First-principles data

Compound & Symmetry & Functional & Result \\
\hline
Na2UZrN4 & P2/m & DFT (r2SCAN) & valence-band hole effective mass at an angle of 5° to a 0.74 mₑ; effective hole mass parallel to b 0.91 mₑ; hole mass 5° off the ab-plane normal 3.5 mₑ \\
C5H5AgN2O2 & P21/c & r2SCAN+rVV10 & hole mass 3° off the c-axis 2.2 mₑ; m* of holes at 3° from the normal to (100) 3.1 mₑ \\
PuAgNaBr$_{6}$ & P$\bar{3}$1c, trigonal & r2SCAN+rVV10 & hole effective mass in the ab plane 3.1 mₑ; hole mass parallel to the c-axis 3.4 mₑ \\
TlIr(SO4)2 & P-3 & DFT (r2SCAN) & hole effective mass in the ab plane 25 mₑ \\
K2MoI4Cl2 & C2/m & r2SCAN+U+rVV10 & effective hole mass parallel to b 0.58 mₑ; hole mass parallel to the c-axis 0.75 mₑ; effective hole mass m$_{h}$ along the reciprocal axis a* 6.4 mₑ \\
AsSeCl & P3m1, trigonal & r2SCAN+rVV10 & hole effective mass in the ab plane 1.0 mₑ; hole mass parallel to the c-axis 0.84 mₑ \\
SnAg$_{2}$BaSe$_{4}$ & I222, orthorhombic & r2SCAN+rVV10 & effective hole mass parallel to b 0.28 mₑ; hole effective mass along a 0.34 mₑ; hole mass parallel to the c-axis 0.69 mₑ \\
VZrO$_{4}$ & P2/c, monoclinic & r2SCAN+U & m* of holes at 11° from the normal to (100) 2.3 mₑ; effective hole mass parallel to b 6.7 mₑ; hole mass 11° off the c-axis 10 mₑ \\